Calculated properties

formula & case & functional & remark & instantaneous on-site magnetic moment along a single axis from dynamical mean-field theory applied to the frontier bands [Bohr magnetons] \\
\hline
zircon-type CrTmO₄ & bands: r2scan, kelvin: 600 & r2SCAN+DMFT on the frontier bands at 600 K & 4f moments left out & 1 \\